DFT results

| Crystal | Symmetry | Method | Result |
|---|---|---|---|
| RbKGeSeS₂ | C2/m | r2SCAN+rVV10 | density-of-states mass of conduction electrons 1.0 mₑ; effective conduction band density of states (300 K) 2.6e+19 cm⁻³; energy offset of the second conduction band from the first 0.80 eV; effective hole mass 2.0 mₑ; hole DOS effective mass 2.1 mₑ; effective density of states for holes at room temperature 7.7e+19 cm⁻³ |
| Hf3Pd4Bi2Sb2 | I-42m | DFT (r2SCAN) | density-of-states mass of conduction electrons 0.30 mₑ; effective conduction band density of states (300 K) 4.2e+18 cm⁻³; energy offset of the second conduction band from the first 0.31 eV; effective hole mass 0.51 mₑ; hole DOS effective mass 1.6 mₑ; effective density of states for holes at room temperature 4.9e+19 cm⁻³ |
| CeNbN₃ | P2₁/m | DFT (r2SCAN) | density-of-states mass of conduction electrons 11 mₑ; effective conduction band density of states (300 K) 8.6e+20 cm⁻³; energy offset of the second conduction band from the first 0.00 eV; effective hole mass 1.2 mₑ; hole DOS effective mass 2.3 mₑ; effective density of states for holes at room temperature 8.9e+19 cm⁻³ |
| AlNS2Cl4 | Pnma | r2SCAN+rVV10 | density-of-states mass of conduction electrons 14 mₑ; effective conduction band density of states (300 K) 1.3e+21 cm⁻³; energy offset of the second conduction band from the first 0.00 eV; effective hole mass 3.5 mₑ; hole DOS effective mass 6.9 mₑ; effective density of states for holes at room temperature 4.6e+20 cm⁻³ |
| SrMgSn(PO₄)₂ | P1̄ | DFT (r2SCAN) | density-of-states mass of conduction electrons 3.8 mₑ; effective conduction band density of states (300 K) 1.9e+20 cm⁻³; energy offset of the second conduction band from the first 0.65 eV; effective hole mass 2.8 mₑ; hole DOS effective mass 6.5 mₑ; effective density of states for holes at room temperature 4.1e+20 cm⁻³ |
| Ag7AsS6 | P213 | DFT (r2SCAN) | density-of-states mass of conduction electrons 0.28 mₑ; effective conduction band density of states (300 K) 3.7e+18 cm⁻³; energy offset of the second conduction band from the first 0.60 eV; effective hole mass 4.3 mₑ; hole DOS effective mass 7.9 mₑ; effective density of states for holes at room temperature 5.6e+20 cm⁻³ |
| NaBe₄SbO₇ | P6₃mc | DFT (r2SCAN) | density-of-states mass of conduction electrons 0.64 mₑ; effective conduction band density of states (300 K) 1.3e+19 cm⁻³; energy offset of the second conduction band from the first 0.06 eV; effective hole mass 4.8 mₑ; hole DOS effective mass 7.1 mₑ; effective density of states for holes at room temperature 4.8e+20 cm⁻³ |
| BaPuO₃ (barium plutonate) | Pnma | DFT (r2SCAN) | density-of-states mass of conduction electrons 4.0 mₑ; effective conduction band density of states (300 K) 2e+20 cm⁻³; CB1–CB2 separation within the CBM spin channel 0.00 eV; exchange splitting between the conduction band minima of the two spin channels 1.12 eV; effective hole mass 2.4 mₑ; hole DOS effective mass 1.3 mₑ |
| LiH₃As₂O₇ | C2/m | DFT (r2SCAN) | density-of-states mass of conduction electrons 0.55 mₑ; effective conduction band density of states (300 K) 1e+19 cm⁻³; energy offset of the second conduction band from the first 1.55 eV; effective hole mass 21 mₑ; hole DOS effective mass 16 mₑ; effective density of states for holes at room temperature 1.6e+21 cm⁻³ |
| BaNH (barium imide) | Cmcm | DFT (r2SCAN) | density-of-states mass of conduction electrons 0.44 mₑ; effective conduction band density of states (300 K) 7.2e+18 cm⁻³; energy offset of the second conduction band from the first 0.96 eV; effective hole mass 0.99 mₑ; hole DOS effective mass 1.4 mₑ; effective density of states for holes at room temperature 4.2e+19 cm⁻³ |
| Al(SH)S | Pm | r2SCAN+rVV10 | density-of-states mass of conduction electrons 1.2 mₑ; effective conduction band density of states (300 K) 3.3e+19 cm⁻³; energy offset of the second conduction band from the first 0.09 eV; effective hole mass 1.5 mₑ; hole DOS effective mass 2.2 mₑ; effective density of states for holes at room temperature 8.5e+19 cm⁻³ |
| CsTlCoCl4 | P21/m | r2SCAN+U+rVV10 | density-of-states mass of conduction electrons 13 mₑ; effective conduction band density of states (300 K) 1.2e+21 cm⁻³; CB1–CB2 separation within the CBM spin channel 0.00 eV; effective hole mass 1.9 mₑ; hole DOS effective mass 2.1 mₑ; effective density of states for holes at room temperature 7.5e+19 cm⁻³ |
| CuTa₂(P₂O₇)₃ | P2₁/c | DFT (r2SCAN) | density-of-states mass of conduction electrons 5.7 mₑ; effective conduction band density of states (300 K) 3.5e+20 cm⁻³; CB1–CB2 separation within the CBM spin channel 0.00 eV; exchange splitting between the conduction band minima of the two spin channels 1.05 eV; hole DOS effective mass 18 mₑ; effective density of states for holes at room temperature 2e+21 cm⁻³ |
| Fr₂(HF₂)F₂ | P4/mmm | DFT (r2SCAN) | density-of-states mass of conduction electrons 30 mₑ; effective conduction band density of states (300 K) 4.2e+21 cm⁻³; CB1–CB2 separation within the CBM spin channel 4.19 eV; effective hole mass 29 mₑ; hole DOS effective mass 14 mₑ; effective density of states for holes at room temperature 1.3e+21 cm⁻³ |
| RbKReH₉ | Pnma | DFT (r2SCAN) | density-of-states mass of conduction electrons 7.0 mₑ; effective conduction band density of states (300 K) 4.6e+20 cm⁻³; energy offset of the second conduction band from the first 0.00 eV; effective hole mass 13 mₑ; hole DOS effective mass 19 mₑ; effective density of states for holes at room temperature 2.2e+21 cm⁻³ |
| Rb₂TaSCl₅ | I4mm | r2SCAN+rVV10 | density-of-states mass of conduction electrons 4.0 mₑ; effective conduction band density of states (300 K) 2e+20 cm⁻³; energy offset of the second conduction band from the first 0.53 eV; effective hole mass 1.9 mₑ; hole DOS effective mass 4.2 mₑ; effective density of states for holes at room temperature 2.1e+20 cm⁻³ |